Computed values

| Compound | Case | Functional | Remark | Computed average majority-spin Ti d-level energy in the gap above the valence-band edge [eV] | Computed low-energy edge of the majority-spin titanium d level in the forbidden gap, referenced to the valence band top [eV] | Computed top of the majority-spin Ti d impurity band in the band gap, measured from the valence band maximum [eV] | Occupation of the majority-spin Ti d level in the band gap [%] | Ti contribution to the Ti d level within the band gap, majority-spin channel [%] |
|---|---|---|---|---|---|---|---|---|
| InP (F-43m) at a substitutional Ti doping level of 6.1×10²⁰ cm⁻³ (In-site dopant fraction x = 3.12%) | periodic array of neutral dopants, at the undoped r2SCAN+rVV10 lattice, site symmetry -42m, no spin-orbit coupling | r²SCAN | not checked against measurements; another form is close in energy, and other methods may prefer it | 0.77 | 0.74 | 0.83 | 100 | 77 |